Computed values

According to HSE06, Sb at the As position in monoclinic As1 Sc3 Te3 in P2_1/m (1 in 4) has a substitution energy E_sub of 0.98 eV.
At the PBEsol level, Ir at a substitutional site in hcp cobalt (1 in 36) shows a substitution energy E_sub of 0.19 eV.
According to PBEsol, Ni substituting for Ti in Ruddlesden–Popper Sr3Ti2O7 in I4/mmm (1 in 4) has a substitution energy E_sub of 7.83 eV.
At the MACE-MPA-0 (machine-learned potential) level, Au at the Pt position (next to 8 Co and 4 Pt) in tetragonal Co4 Pt5 in I4/mmm (1 in 15) shows a substitution energy E_sub of 0.75 eV.